Simulation summary

1. Si<sub>2</sub>C<sub>3</sub> (C2/m), under uniaxial strain of +1% in the [100] direction: PBEsol computed band gap 0.7 eV
2. MgLa<sub>2</sub>CoC (P4/mmm), under an applied pressure of 6 GPa: PBEsol computed band gap 0.0 eV
3. HfS<sub>3</sub> (P2<sub>1</sub>/m), under uniaxial strain of -0.5% in the [010] direction: LDA computed band gap 0.9 eV [experimental value: unstrained HfS3 (ZrSe3 type, P21/m): optical gap = 1.95 eV (diffuse reflectance spectroscopy)]
4. KAgO<sub>2</sub> (Cmcm): r²SCAN0 computed band gap 3.6 eV
5. Hf<sub>4</sub>CO (Pmm2): HSE06 computed band gap 0.0 eV
6. C23H11F5O2S2 (P-1): HSE06+D3(BJ) computed band gap 2.2 eV
7. Na<sub>3</sub>Tl<sub>3</sub>Ga<sub>2</sub>N<sub>6</sub> (P-6), lattice fixed to that of Na<sub>3</sub>In<sub>3</sub>Ga<sub>2</sub>N<sub>6</sub>: PBEsol computed band gap 0.0 eV
8. SrRuO<sub>3</sub> (I4/mcm), under an applied pressure of 1.5 GPa: BEEF-vdW computed band gap 0.0 eV [experimental value: SrRuO3 (phase not stated) at ambient pressure: band gap = 0 eV (metallic, no gap)]